[r2SCAN+rVV10] Ga1 In2 Sb1 Se3 (space group No. 156): energy separation to the next band at the valence band maximum = 0.00 eV, smallest splitting between the lowest and next conduction bands near the conduction band minimum = 0.40 eV, closest approach in energy of the top valence band to the next lower band around the VBM = 0.00 eV, mean effective mass m* of the heavier charge carrier = 0.37 m_0, electron vs. hole anisotropy contrast = 14.3
[r2SCAN+rVV10] Al2 Cu1 K1 Te4 (space group No. 40): energy separation to the next band at the valence band maximum = 0.89 eV, smallest splitting between the lowest and next conduction bands near the conduction band minimum = 0.63 eV, closest approach in energy of the top valence band to the next lower band around the VBM = 0.68 eV
[r2SCAN] Mg2Mn3Se3S2 (space group I4/mmm): energy separation to the next band at the valence band maximum = 0.38 eV, smallest splitting between the lowest and next conduction bands near the conduction band minimum = 0.11 eV, closest approach in energy of the top valence band to the next lower band around the VBM = 0.23 eV
[r2SCAN+rVV10] Ag3 Ir1 Nb2 S6 (space group No. 166): energy separation to the next band at the valence band maximum = 0.00 eV, smallest splitting between the lowest and next conduction bands near the conduction band minimum = 0.30 eV, closest approach in energy of the top valence band to the next lower band around the VBM = 0.00 eV, mean effective mass m* of the heavier charge carrier = 0.64 m_0, electron vs. hole anisotropy contrast = 17.6
[r2SCAN] FeSe (ferrous selenide) (space group No. 129): energy separation to the next band at the valence band maximum = 1.01 eV, smallest splitting between the lowest and next conduction bands near the conduction band minimum = 0.00 eV, closest approach in energy of the top valence band to the next lower band around the VBM = 0.77 eV
[r2SCAN+rVV10] Bi4 Br2 Ru1 (space group No. 12): energy separation to the next band at the valence band maximum = 0.75 eV, smallest splitting between the lowest and next conduction bands near the conduction band minimum = 0.28 eV, closest approach in energy of the top valence band to the next lower band around the VBM = 0.21 eV, average in-plane electron effective mass = 0.84 m_0
[r2SCAN+rVV10] Ag1 Au1 Br6 Rb2 (space group No. 12): energy separation to the next band at the valence band maximum = 0.95 eV, smallest splitting between the lowest and next conduction bands near the conduction band minimum = 3.17 eV, closest approach in energy of the top valence band to the next lower band around the VBM = 0.83 eV, mean effective mass m* of the heavier charge carrier = 0.53 m_0, electron vs. hole anisotropy contrast = 11.2
[r2SCAN+rVV10] Ba2 Cd3 Mn1 Sb4 (space group No. 156): energy separation to the next band at the valence band maximum = 0.09 eV, smallest splitting between the lowest and next conduction bands near the conduction band minimum = 0.29 eV, closest approach in energy of the top valence band to the next lower band around the VBM = 0.01 eV, energy of the lowest opposite-spin conduction state above the conduction band minimum = 0.00 eV, energy separation between the VBM and the opposite-spin valence band edge = 0.00 eV
[r2SCAN+rVV10] Al1 Ge2 H1 Te1 (space group No. 156): energy separation to the next band at the valence band maximum = 0.00 eV, smallest splitting between the lowest and next conduction bands near the conduction band minimum = 1.33 eV, closest approach in energy of the top valence band to the next lower band around the VBM = 0.00 eV, mean valence-band hole mass parallel to the layers = 0.31 m_0
[r2SCAN] Ag1 Br6 Mg1 Sc1 (space group No. 149): energy separation to the next band at the valence band maximum = 0.38 eV, smallest splitting between the lowest and next conduction bands near the conduction band minimum = 0.00 eV, closest approach in energy of the top valence band to the next lower band around the VBM = 0.00 eV, r2SCAN hole effective mass averaged in the layer plane = 1.78 m_0
[r2SCAN+rVV10] RbAgTe (space group P4/nmm): energy separation to the next band at the valence band maximum = 0.00 eV, smallest splitting between the lowest and next conduction bands near the conduction band minimum = 0.39 eV, closest approach in energy of the top valence band to the next lower band around the VBM = 0.00 eV
[r2SCAN+rVV10] Ge2 H3 Na1 O1 (space group No. 166): energy separation to the next band at the valence band maximum = 0.00 eV, smallest splitting between the lowest and next conduction bands near the conduction band minimum = 0.12 eV, closest approach in energy of the top valence band to the next lower band around the VBM = 0.00 eV, average in-plane electron effective mass = 0.07 m_0
[r2SCAN+rVV10] Ga4 Mg3 Se9 (space group No. 164): energy separation to the next band at the valence band maximum = 0.00 eV, smallest splitting between the lowest and next conduction bands near the conduction band minimum = 0.16 eV, closest approach in energy of the top valence band to the next lower band around the VBM = 0.00 eV, average in-plane electron effective mass = 0.13 m_0
[r2SCAN+rVV10] S3 Se1 V1 (space group No. 2): energy separation to the next band at the valence band maximum = 0.06 eV, smallest splitting between the lowest and next conduction bands near the conduction band minimum = 0.04 eV, minimum same-k energy spacing between the topmost valence band and the next near the valence band maximum = 0.02 eV
[r2SCAN] LiCu5Br6 (space group P3m1): energy separation to the next band at the valence band maximum = 0.00 eV, smallest splitting between the lowest and next conduction bands near the conduction band minimum = 0.54 eV, closest approach in energy of the top valence band to the next lower band around the VBM = 0.00 eV, average in-plane electron effective mass (r2SCAN) = 0.34 m_0
[r2SCAN+rVV10] Ca1 Cl2 Cs1 I1 (space group No. 63): energy separation to the next band at the valence band maximum = 0.12 eV, smallest splitting between the lowest and next conduction bands near the conduction band minimum = 0.08 eV, closest approach in energy of the top valence band to the next lower band around the VBM = 0.00 eV, energy of the lowest opposite-spin conduction state above the conduction band minimum = 0.00 eV, energy separation between the VBM and the opposite-spin valence band edge = 0.00 eV, mean effective mass m* of the heavier charge carrier = 1.09 m_0